DFT results

Ga-doped wurtzite Al₀.₈₃Sc₀.₁₇N with Ga on 8.33% of cation sites, zero stress, one Al₃₆Sc₈Ga₄N₄₈ special quasirandom structure (SQS) by r2SCAN+rVV10 => longitudinal sound speed along c at open circuit 9.57 km/s